## CaAuGa, (100) film, about 8 Å thick (on the ordered crystal's own axes), with Ba for the outermost Ca
r2SCAN results
DOS near E_F (about ±0.2 eV): 0.513 states/eV per atom

## Ta4Mo3 (R-3m, #166), (0001) facet, 6.5 Å thin film
PBEsol results
surface energy: 3.2 J m⁻²

## TiTa2Ru4Al, film with its surfaces parallel to the (110) planes, roughly 9 angstroms thick
LDA results
DOS near E_F (about ±0.2 eV): 0.579 states/eV per atom

## TiMnIrZn, (110) film, about 8 Å thick, with Ta for the outermost Ti
PBEsol results
DOS near E_F (about ±0.2 eV): 0.756 states/eV per atom
spin polarization near the Fermi level: -56.27 %
max. atomic spin moment m_s: 3.252 μB

## Hf2MnRh (P4/mmm, #123)
r2SCAN results
elastic stiffness coefficient c33: 350.7 GPa
elastic stiffness coefficient c44: 71.40 GPa
Voigt-Reuss-Hill Poisson ratio ν_VRH: 0.300
isotropic aggregate V_P: 4.809 km/s
polycrystalline transverse sound velocity: 2.571 km/s
θ_D^el: 337.9 K

## PbClBr (Pnma), (110) surface, 5.9 Å film
HSEsol results
calculated energy band gap: 4.3 eV

## PbPdO2 (lead palladium oxide) (Imma, #74)
PBEsol results
DOS near E_F (about ±0.4 eV): 0.109 states/eV per atom

## In5GaPSb5 (Cm, #8), V_In⁰ defect (site 1 of 5), 36-atom supercell, elemental reference states
MS1 results
remark: doubtful: it includes the strain energy of another functional's geometry
E_f: 2.3 eV

## SrRuRhSi2 (I-4m2, #119)
PET-MAD-S 1.6 (machine-learned potential) results
compression modulus: 78 GPa

## Sb2Se3 (antimony triselenide) (P2_1/c, #14), 2D sheet, 1 monolayer
TM results
calculated energy band gap: 1.5 eV
measured: bulk Sb2Se3 (phase not stated): band gap 1.2 eV (direct, approximate value)

## MgIn3Sn2, (010) film, about 14 Å thick (on the ordered crystal's own axes), with Ga for the outermost Sn
PBEsol results
average nearest-neighbor distance: 3.096 Å
thickness t measured between outermost atomic centres: 11.69 Å
first-neighbor distance from a substitutional site to the film's host atoms: 2.949 Å

## rock salt tin monoselenide, (110) facet, 14.7 Å thin film
HSE06 results
remark: doubtful
workfunction: 4.3 eV
measured: SnSe (Pnma): work function 3.9 eV

## B2PSb (R3m, #160), As_P defect (site 2 of 2), 1 out of 18
SOGGA results
remark: doubtful: it includes the strain energy of another functional's geometry
substitution energy: 0.4 eV

## rhombohedral BiAlO3, Se_Bi defect, 1 out of 8
PET-OMat-S (machine-learned potential) results
substitution energy: 3.3 eV

## Ba4Au3 (P-1)
PBEsol results
remark: doubtful: it relaxed to a cell whose proportions differ from the given one's by over 8%
calculated energy band gap: 0.0 eV

## NiB4 (R-3m), (11-20) surface, 7.2 Å film
HSE06 results
remark: doubtful: it includes the strain energy of another functional's geometry
surface energy: 2.5 J m⁻²

## Mn2Fe5Ni3 (P2/m), neutral Ni vacancy (next to 8 Fe and 4 Ni), 40-atom cell
r2SCAN results
average nearest-neighbor outward relaxation at the defect site: -0.012 Å
maximum change in position of a host atom: 0.154 Å

## GdNbO4 (gadolinium niobate) (P2/c, #13)
HSE06 results
net magnetic moment μ: 1.2 μB/atom

## HfZr3CN3 (Pm-3m)
WC results
DOS near E_F (about ±0.4 eV): 0.308 states/eV per atom

## KCrSeTe (R3m, #160), (11-20) facet, 7.9 Å thin film
HISS results
E_vac − E_VBM: 4.5 eV

## BeSnPAs (I212121), Bi substituting for Sn, 1 in 10
HISS results
calculated HOMO-LUMO energy gap ΔE_HL: 0.563 eV
net spin magnetization integrated over the cell: 1 μB
max. atomic spin moment m_s: 0.144 μB

## Pt4Pd3Sb (I4/mmm, #139), (100) facet, 7.9 Å thin film
PBEsol results
workfunction: 5.2 eV

## Bi2Si3O9 (P6_3/m, #176), Nb_Bi defect, 1 out of 4
SCAN+rVV10 results
net spin magnetization integrated over the cell: 1.999 μB
max. atomic spin moment m_s: 1.432 μB

## CsCuBr3 (cesium copper tribromide) (C222_1, #20), V_Cs⁰ defect (18-fold site), 40-atom supercell, elemental reference states
r²SCAN+D3(BJ) results
remark: doubtful: it includes the strain energy of another functional's geometry
E_f: 5.1 eV